DFT results

crystal	space group	theory	minimum Mg–Cl interatomic distance [Å]	minimum In–Cl interatomic distance [Å]	minimum Na–Cl interatomic distance [Å]
NaMgInCl6	P-31c	r²SCAN+rVV10	2.50	2.52	2.79